{"compound": "RbGeSbBr6", "space_group": "P312", "system": "-1% uniaxial strain along [0001]", "method": "r2SCAN", "lowest optical phonon at the zone centre (negative if imaginary) [cm⁻¹]": -62.95, "mean electronic relative permittivity": 3.823, "long-wavelength refractive index (mean over directions)": 1.955}
{"compound": "LiGaO2", "space_group": "No. 122", "method": "PBEsol on HSE06 bands + SOC", "electron mobility at 300 K (mean over directions) [cm²/(V s)]": 147.7, "electron mobility at 300 K (in the basal plane) [cm²/(V s)]": 145.5, "electron mobility at 300 K (along c) [cm²/(V s)]": 152.3}
{"compound": "LiYPtPb", "space_group": "No. 216", "method": "vdW-DF-cx", "calculated smallest direct gap [eV]": 0.385}
{"compound": "ZrTiGeS6", "space_group": "No. 156", "method": "MGGAC", "hole mass (harmonic mean over directions) [m_e]": 0.337}